Simulation summary

Co7Pt (Fm-3m, #225), +1% biaxial strain in the (001) plane by PET-OMat-S (machine-learned potential) → strain energy per atom 1.655 meV per atom, mean in-plane stress σ∥ (positive = tensile) 2.207 GPa
Pt2NiAgCo8 (P2/m, #10), +1% uniaxial strain along [010] by PET-OMat-S (machine-learned potential) → volume 12.4 Å^3/atom